{"compound": "SrAu2", "space_group": "Fd-3m", "method": "WC", "remark": "doubtful: it includes the strain energy of another functional's geometry", "formation energy [eV per atom]": -0.60}
{"compound": "IrLiO2", "space_group": "R-3m", "method": "RPA@r²SCAN", "formation energy [eV per atom]": -1.18}
{"compound": "S2Se2VW", "space_group": "Cm", "method": "r²SCAN+SOC", "remark": "doubtful: it includes the strain energy of another functional's geometry", "formation energy [eV per atom]": -0.81}
{"compound": "AlGa2Ir3", "space_group": "P4/mmm", "method": "r²SCAN-L", "formation energy [eV per atom]": -0.59}
{"compound": "LaNiTi2", "space_group": "P4/mmm", "method": "r²SCAN+rVV10", "formation energy [eV per atom]": 0.06}
{"compound": "O4WZn2", "space_group": "C2/c", "method": "r²SCAN+rVV10", "formation energy [eV per atom]": -1.78}
{"compound": "AlGaTi2", "space_group": "Fm-3m", "method": "LDA", "formation energy [eV per atom]": -0.32}
{"compound": "CGeTa3", "space_group": "Cmcm", "method": "r2SCAN", "formation energy [eV per atom]": -0.59}
{"compound": "Hf2InZn", "space_group": "P4/mmm", "method": "PET-MAD-S 1.6 (machine-learned potential)", "formation energy [eV per atom]": -0.24}
{"compound": "Mg2SSe2Zn", "space_group": "Cmc2_1", "method": "TPSS", "remark": "doubtful: it includes the strain energy of another functional's geometry", "formation energy [eV per atom]": -1.15}
{"compound": "Mg2LaTaO6", "space_group": "R-3", "method": "SevenNet-l3i5+D3(BJ) (machine-learned potential)", "formation energy [eV per atom]": -2.95}
{"compound": "Sn2Si3Ge3", "space_group": "Cm", "method": "r2SCAN", "formation energy [eV per atom]": 0.07}